Computed values

Formula & Space group & Case & Method & Remark & Density of states within about 0.2 eV of the Fermi energy [states/eV per atom] \\
\hline
Ti₁₀Sn₇(112̄0) surface & P3̄1m & 8.1-Å-thick slab & HSE06 & - & 0.740 \\
IrRh₃(110) surface & Pmmm & 10.9-Å-thick slab & HSE06 & doubtful & 0.978 \\